Calculated properties

DD-PBE0 on HSE06 geometries predicts that the vacancy-gallium pair (V_{In}–Ga_{Zn}) in indium gallium zinc oxide [No. 10] (Ga and Zn ordered in rows, charge -1, spin 1/2, on the In site with 6 O at a mean 2.19 Å, about Cs symmetry, nucleus: Zn with 5 O at 1.96 to 2.22 Å, 2.02 Å from the atom with the most spin) has an eQV_zz/h (⁶⁷Zn) of -8.30 MHz and a net unpaired spin inside the atomic Voronoi polyhedron of 0.006 electrons. r2SCAN+rVV10 gives WCl6 adsorbed on bare Si(100), with buckled dimers (p(2×2)) (coverage 0.85 per nm², reacted: split into WCl3 (on Si) and 3 × Cl (on Si), 3 W-Cl bonds opened) (remark: this method missed its lab check; other products may be lower) an adsorption energy of the reacted state relative to the gas-phase molecule (negative if exothermic) of -5.58 eV. r2SCAN+rVV10 gives a C atom (bonded to 3 H and O; one of 4 alike) of intact adsorbed Hf(OMe)4 on NH2- and NH-covered beta-phase Si3N4(0001) (6.0 and 6.0 per nm², respectively) (at a coverage of 0.67/nm²) a C-H bond distance of 1.10 Å, a C-O bond distance of 1.41 Å and a height z (z = 0 at the top heavy atom of the adsorbate-free surface) of 2.4 Å. HSE06 predicts that a germanium-site vacancy (V_{Ge}) in alpha-quartz germanium oxide [No. 152] (charge-state-specific ground-state geometry) (remark: depends on the cell's size; not checked against measurements) has a lowest eigenvalue of the elastic dipole tensor in charge state 0 (positive for lattice expansion) of -22.3 eV, a P2 (q = 0), elastic dipole tensor eigenvalue with P1 ≤ P2 ≤ P3 (positive for expansion) of 2.6 eV and a largest eigenvalue of the defect force-dipole tensor at charge 0 (positive when the defect expands the lattice) of 7.3 eV. HSE06 ΔSCF gives an O atom (bonded to 1 H at 0.96 Å, 2 Zn at 1.97 to 2.08 Å and 1 In at 2.22 Å; bonded to the added H; 2.9 Å into the amorphous InGaZn4O7 from the interface) at Al on Zn's site with added H (charge +2; 2.2 Å into the amorphous InGaZn4O7 from the interface) in a stack of a-Al2O3 on a-InGaZn4O7 (remark: atoms' shifts narrowly missed their lab check; one small model of the interface; includes a wider rearrangement of the stack) an O 1s chemical shift relative to the same atom in the absence of the defect of 2.52 eV. PBEsol predicts that the asymmetric 38.8° grain boundary (-8 -11 10)/(16 -5 -2) (Σ95) in CsCl-type NiAl (remark: not checked against measurements) has a GBE of 1.17 J/m2. rev-vdW-DF2//r2SCAN+rVV10 gives the reaction Mo(PhEt)(PhEt·H)* + H2 → MoH(PhEt)(PhEt·H)* + H* (with that H on an atom that held the fragment) on amorphous SiO2 with 4.1 OH per nm², carrying the product of O-H* + Mo(PhEt)2 → O-Mo(PhEt)(PhEt·H)* (slab cell with a surface area of 1.45 nm²) (remark: not checked against measurements; a lower path may exist; a structure isn't fully relaxed; one patch of a glass that a learned potential made; the precursor's own reaction is doubtful; the saddle covers only part of the step; the slab has a lower form) an energy barrier with respect to the adsorbed state of 1.03 eV and an ETS − E(separated reactants) of 0.95 eV. LDA on r2SCAN+rVV10 geometries predicts that the 180° domain wall on (11-20) in wurtzite GaP (the armchair inversion boundary, at -3% biaxial strain across the polar axis) (remark: not checked against measurements) has an EDW of 366.9 mJ/m² and a ΔE‡ for a one-step displacement of the whole domain wall, per wall area of 349.0 mJ/m².